Calculated properties

| compound | case | method | remark | ¹⁷O C_Q [MHz] |
|---|---|---|---|---|
| amorphous InGaZnO4 of low density (5.24 g/cm³) | O atom (bonded to 1 Ga and 2 Zn; to 1 In, 1 Ga and 1 Zn without the defect; 3.29 Å from the defect) at an O vacancy holding one H (charge -1; as H on metal; the missing O was bonded to 1 In, 1 Ga and 1 Zn; nearest metals In at 1.5 Å, Ga at 1.7 Å, Zn at 1.9 Å, Zn at 3.4 Å and Zn at 3.4 Å) | LAK on r2SCAN geometries | such values missed their lab check; a learned potential made the glass; metals trap two of the electrons, and in HSE06 such forms are almost never as stable as charge +1 | -3.94 |